Y3Bi2Te [Immm, no. 71] by r2SCAN+rVV10 → barycentre of the filled part of the Te 5s band referenced to the Fermi energy -12.77 eV, electron occupation of the 5p subshell per tellurium atom 4.6, barycentre of the filled part of the Te 5p band referenced to the Fermi energy -4.47 eV
Y5Sb4Se [Immm] by r2SCAN+rVV10 → absorptive part of the interband relative permittivity at 0.5 eV 2.1, absorptive part of the interband relative permittivity at 0.75 eV 0.99, absorptive part of the interband relative permittivity at 1 eV 1.7, absorptive part of the interband relative permittivity at 1.25 eV 5.5, absorptive part of the interband relative permittivity at 1.5 eV 6.6, absorptive part of the interband relative permittivity at 2 eV 10
(VO)2P2O7 [Pbcn] by r2SCAN+U → highest spin moment in any atom-centred sphere 0.73 μ_B, total energy of the lowest non-AM ordering minus that of the lowest AM ordering -3.0 meV per magnetic atom
Ca3PdAg2 [P4/mmm] by DFT (r2SCAN) → principal EFG component Vzz at the Pd site -1.22 ×10²¹ V/m², (Vxx − Vyy)/Vzz at the Pd site 0.00, absolute value of the nuclear quadrupole coupling constant of palladium 19.5 MHz, highest-frequency Pd NQR line 5.86 MHz, principal EFG component Vzz at the Ag site 0.86 ×10²¹ V/m², (Vxx − Vyy)/Vzz at the Ag site 0.00